Simulation summary

r²SCAN+rVV10 predicts that Rb3AuHCl (space group P21/m) has an electrons per atom (filled shells, Rb 4p) of 6.0, a band centre from the valence band top (filled shells, Rb 4p) of -10.49 eV, an electrons per atom (filled shells, Au 5d) of 10, a band centre from the valence band top (filled shells, Au 5d) of -1.91 eV, an electrons per atom (filled shells, H 1s) of 1.6 and a band centre from the valence band top (filled shells, H 1s) of -0.14 eV.
r²SCAN predicts that Mg₄Pd₄Si₃ (space group C2/c, no. 15) has an electrons per atom (filled shells, Pd 4d) of 9.4, a band centre from the Fermi level (filled shells, Pd 4d) of -4.20 eV, an electrons per atom (filled shells, Si 3p) of 3.5 and a band centre from the Fermi level (filled shells, Si 3p) of -3.68 eV.